DFT results

At the HSE06 level, monoclinic ZrTl2Cl4IBr in Cm, No. 8 (remark: doubtful: it includes the strain energy of another functional's geometry) shows an energy of mixing from Tl2ZrCl4Br2 and Tl2ZrCl4I2 in the C2/m structure of 0.805 meV/atom.